formula  case  theory  remark  shortest bond length Zr-N [Å]  longest bond length Zr-N [Å]  shortest bond length Zr-O (to the surface) [Å]  longest bond length Zr-O (to the surface) [Å]  height above the adsorbate-free surface's top heavy atom [Å]
OH-terminated amorphous InGaZnO4 (6.9 OH nm⁻²)  Zr atom (in C4H12N2Zr; bonded to 2 N, and to 3 O of the surface) of the adsorbed product of the step O-H* + O-Zr(NMe2)3* → (O)2Zr(NMe2)2* + HNMe2 (earlier: Zr(NMe2)4 binds at O-H and loses NMe2 as HNMe2), adsorption density 0.86 nm⁻²  r2SCAN+rVV10  one small patch, and a learned potential made the glass; the surface is metastable, as it has a lower form; the product may have lower forms  2.04  2.78  1.96  2.05  -0.6